At the mTASK level, a neutral calcium vacancy in SnCaAs$_{2}$O$_{8}$ [C2/m, No. 12] (calculated in a cell of 48 atoms) shows a total spin magnetic moment of the cell of 2 μ_B and a largest on-site spin moment of 0.757 μ_B.
At the PBEsol level, a neutral O interstitial in NiO2F [C2221] (32-atom cell, from the pure elements) (remark: doubtful: the cells may be in different spin or electronic states, so their differences needn't come from the stated change) shows an E$_{form}$ of 2.0 eV.
According to r²SCAN, substitutional copper on the platinum site (4-fold site) in Pt$_{3}$TiCa$_{2}$Si$_{4}$ [C222, No. 21] (substitution level 1/9) has a DOS within ~0.4 eV of E$_{F}$ of 0.425 states/eV per atom.
At the HSE06 level, neutral interstitial palladium in PdIrCa$_{6}$Sr$_{2}$ [Fm-3m, No. 225] (calculated in a cell of 30 atoms) shows a DOS within ~0.4 eV of E$_{F}$ of 0.577 states/eV per atom.
At the B3LYP level, CaCu3O4 [Cmmm] (remark: doubtful) shows a theoretical largest energy gap near the Fermi level of 2.463 eV, a theoretical energy of the lowest unoccupied state relative to the highest occupied state of 2.463 eV and a largest on-site spin moment of 0.614 μ_B.
At the PBEsol level, SnAu$_{2}$Sb(10-10) [R-3m, No. 166] (11.7-Å-thick slab) shows a work function of 4.5 eV.
According to PBEsol, RhInO$_{3}$ perovskite(100) (10.8-Å-thick slab) has a surface energy σ of 1.6 J m⁻².
According to HISS, BiAgSr(11-20) [P6$_{3}$mc, No. 186] (7.3-Å-thick slab) (remark: doubtful: it includes the strain energy of another functional's geometry) has a surface energy σ of 0.6 J m⁻².
According to HSE06, a neutral aluminum vacancy (site 1 of 3) in Al$_{6}$ZnAg$_{3}$ [P-3m1, No. 164] (calculated in a cell of 40 atoms) has a DOS within ~0.4 eV of E$_{F}$ of 0.296 states/eV per atom.
At the HSE06 level, Al$_{4}$Cu$_{3}$Co [P4/mmm, No. 123] shows a theoretical energy band gap of 0.0 eV.
According to MACE-MPA-0 (machine-learned potential), CuNiY [Pmma, No. 51] (remark: without LO-TO splitting) has an ω$_{max}$(Γ) of 221 cm-1.
According to r²SCAN, a neutral carbon interstitial defect in In$_{5}$ZnRh$_{2}$ [P4$_{2}$/m, No. 84] (calculated in a cell of 32 atoms) has a DOS within ~0.4 eV of E$_{F}$ of 0.276 states/eV per atom.
According to B3LYP, Sn$_{2}$Ge$_{6}$Se$_{6}$TeS [Imm2, No. 44] (remark: doubtful: it includes the strain energy of another functional's geometry) has an enthalpy of mixing ΔH$_{mix}$ from the Amm2 end members SnGe$_{3}$Se$_{3}$Te and SnGe$_{3}$Se$_{3}$S of 2.512 meV atom⁻¹.
At the r²SCAN level, GaLa$_{3}$C [C2/m, No. 12] shows a DOS within ~0.4 eV of E$_{F}$ of 0.769 states/eV per atom.
At the r²SCAN level, BaGaAlS4 [P4/nbm] shows a hole conductivity effective mass (directional harmonic mean) of 0.768 m0, a VRH shear modulus G of 20.20 GPa, a Hill Young's modulus E$_{H}$ of 50.86 GPa, a second-order elastic constant C$_{11}$ of 59.66 GPa, a second-order elastic constant C$_{12}$ of 17.62 GPa and a second-order elastic constant C$_{13}$ of 16.98 GPa.
According to TASK, Al$_{3}$ZnSc$_{3}$Si$_{2}$ [P-62m, No. 189] has a DOS within ~0.4 eV of E$_{F}$ of 0.404 states/eV per atom.
According to HSE06, PdPt$_{4}$Fe$_{5}$(110) [P4/mmm, No. 123] (5.7-Å-thick slab) (remark: doubtful: it includes the strain energy of another functional's geometry) has a surface energy σ of 2.0 J m⁻².
At the r²SCAN level, Ba3TiFe2O9 [P-3m1] shows a unit-cell parameter a of 5.601 angstrom and a lattice parameter c of 6.855 angstrom.
According to r²SCAN+D3(BJ)-ATM, HfGeO$_{4}$(100) [P4/nbm, No. 125] (10.2-Å-thick slab) has a theoretical minimum direct energy gap of 4.372 eV.
According to PBEsol, neutral antisite copper on the sulfur sublattice (6-fold site) in CuNb$_{2}$CS$_{2}$ [P3m1, No. 156] (calculated in a cell of 24 atoms) has a DOS within ~0.4 eV of E$_{F}$ of 0.282 states/eV per atom.
According to HSE06, the (010) surface of AgZnGaSe3 [Cm] (8.0 Å film) has a theoretical minimum direct energy gap of 2.486 eV.
At the r²SCAN level, PtTaSi [Pnma, No. 62] shows a mean atomic volume of 15 A^3/atom.
At the WC level, a (110)-oriented film of LaSb (thickness ~15 Å, Lu replacing the outermost La atoms) shows a DOS within ~0.2 eV of E$_{F}$ of 0.577 states/eV per atom.
At the LDA level, Ag$_{2}$LaSi$_{2}$(100) [I4/mmm, No. 139] (6.4-Å-thick slab) (remark: doubtful) shows a DOS within ~0.2 eV of E$_{F}$ of 0.520 states/eV per atom.